First-principles data

With DFT-PBEsol, we obtain for Bi2AlFeO6 (R3) (remark: not the ground state; doubtful) an electron effective mass of 5.44 m0. Calculations on SnGeSi8C10 (Pm) (sheared by +1.8% between the [001] and [010] axes) with GFN1-xTB (tight binding) yield an electron effective mass of 0.49 m0. With mBJ, we obtain for Ba2PbSn3O9 (P4/mmm) (at 10 GPa) an electron effective mass of 0.32 m0. With DFT-PBEsol, we obtain for HgZn3Te4 (P3m1) an electron effective mass of 0.05 m0. Calculations on a nanosheet of BiSbS3 with DFT (LDA) yield an electron effective mass of 0.14 m0. With PBEsol+D3, we obtain for MgCl2 (P42/mnm) ((001)-plane biaxial strain: +2%) an electron effective mass of 0.37 m0. With DFT-PBEsol, we obtain for YGaAl2N4 (C2/m) an electron effective mass of 0.44 m0. Calculations on CdMnZnS3 (Imm2) with DFT-PBEsol (remark: not the ground state) yield an electron effective mass of 0.33 m0. With DFT-r2SCAN, we obtain for Pb2Zn2SSe3 (Pm) (remark: doubtful) an electron effective mass of 0.27 m0. Calculations on SnGeSi2O8 (P3) with DFT-PBE yield an electron effective mass of 0.65 m0. Calculations on SiO2 (P213) with DFT (LDA) yield an electron effective mass of 0.54 m0. As measured, SiO2 (amorphous) has an electron mass of 0.5 m_e (film, tunnelling effective mass, thermally grown thin oxide, Fowler-Nordheim tunnelling). Calculations on cubic Cs3Sb (+2.4% strain along [110], no Poisson relaxation) with DFT-PBEsol yield an electron effective mass of 0.15 m0.